Simulation summary

* CdMg3Se2STe in Cm: PBEsol softest optical mode frequency at q = 0 (negative if unstable) 52.18 cm^-1, ⟨ε_∞⟩ 5.473, n_avg (long-wavelength limit, mean over directions) 2.340
* SnGe3 in R3m, -0.5% biaxial strain in the (0001) plane: PBEsol+D3 density of electronic states g(E) within roughly 0.2 eV on either side of the Fermi level 0.063 states/eV per atom
* LuFeNO in P4/mmm: r2SCAN+SOC magnetization M 1.00 μ_B/atom
* SnSiGe2 in R3m, under 1 GPa pressure: rSCAN density of electronic states g(E) within roughly 0.2 eV on either side of the Fermi level 0.021 states/eV per atom
* Cs2TeBr4I2 in I4/mmm: HSE06 V/N 42.4 Å3/atom
* Ga4PSb3 in R3m: optB86b-vdW density of electronic states g(E) within roughly 0.2 eV on either side of the Fermi level 0.045 states/eV per atom
* hexagonal magnesium diboride, uniaxial strain ε = -3% along [11-20]: r2SCAN density of electronic states g(E) within roughly 0.2 eV on either side of the Fermi level 0.211 states/eV per atom, mean Fermi velocity ⟨v_F⟩ 8.852 10⁵ m/s, σ_uniaxial (tensile > 0) -12.73 GPa
* Li6PO5I in F-43m: SOGGA (remark: without LO-TO splitting) maximum zone-center phonon frequency (no LO-TO splitting) 996 cm^-1